First-principles data

| Formula | Symmetry | Case | Method | Remark | Result |
|---|---|---|---|---|---|
| Zr4AsN2S | #187 | - | DFT (PBEsol) | - | B0 186 GPa |
| LiTiNO | Pmmn | neutral Li vacancy, 32-atom cell | MS-PBEl | - | theoretical largest gap near EF 1.546 eV; theoretical electronic gap between occupied and empty levels 0.000 eV |
| Ca2Ni3GaGe4 | #115 | neutral nickel-on-germanium antisite (Ni_{Ge}) (site 2 of 3), 30-atom cell | DFT-LDA | - | DOS within ~0.4 eV of EF 0.511 states/eV per atom |
| Ta2Pd9Ga | #123 | neutral missing tantalum atom (v_{Ta}), 24-atom cell, from the pure elements | MACE-MPA-0 (machine-learned potential) | - | E_form 1.72 eV |
| (110) Ti4TaRu5 surface | #123 | 8.7 Å film | HSE06 hybrid DFT | - | DOS within ~0.2 eV of EF 0.514 states/eV per atom |
| cubic ReO3 | - | - | r2SCAN meta-GGA | - | DOS within ~0.4 eV of EF 0.234 states/eV per atom |
| (110) Sc2IrCo surface | #225 | 8.9 Å film | BEEF-vdW | - | DOS within ~0.2 eV of EF 0.804 states/eV per atom; spin polarization around the Fermi energy -27.48 %; largest local spin magnetic moment μ_spin 0.940 μB |
| Sc2ZnO4 | #227 | scandium-site lead (Pb_{Sc}), 1 in 8 | vdW-DF2 | doubtful | M_tot per cell 0.248 μB; largest local spin magnetic moment μ_spin 0.055 μB |
| (010) Ca2MgWO6 surface | #14 | 11.1 Å film | HSE06 hybrid DFT | - | surface energy per unit area 1.37 J m-2 |
| (010) Mn2Co3Si surface | #65 | 11.9 Å film | HSE06 hybrid DFT | - | work function Φ 4.55 eV |
| RhIn2 | Fm-3m | - | r2SCAN meta-GGA | - | DOS within ~0.2 eV of EF 0.492 states/eV per atom; ⟨vF⟩ 8.927 10⁵ m/s |
| Li2NbO3 | #12 | lithium-site zinc (Zn_{Li}) (site 3 of 3), 1 in 12 | PET-OMat-S (machine-learned potential) | - | substitution energy 2.93 eV |